{"formula": "a-SiO2 surface at a coverage of 4.1 F nm⁻²", "case": "etch step (*O)SiF3 + HF(g) + H2O(g) → *OH + H2O(g) + SiF4(g) (HF breaking the last Si-O back bond, with H2O as the proton's relay; once the site has reacted with 1 HF), Si site with initial Si-F bond lengths of 1.56, 1.57 and 1.57 Å and Si-O of 1.61 Å, cleavage of the 1.61 Å bond, 1.45 nm² surface cell", "xc": "transition-state theory on rev-vdW-DF2//r2SCAN+rVV10", "remark": "r2SCAN+rVV10 missed its lab check on barriers; one patch of a glass that a learned potential made; one site of one small amorphous model; the products lie above the transition state; the saddle may be that of another motion; the surface is metastable, as it has a lower form", "log10(k/s⁻¹) for barrier crossing from the adsorbed state at 25 °C": 3.4, "log10(k/s⁻¹) for barrier crossing from the adsorbed state at 250 °C": 6.8, "log10(k/s⁻¹) for barrier crossing from the adsorbed state at 600 °C": 8.5}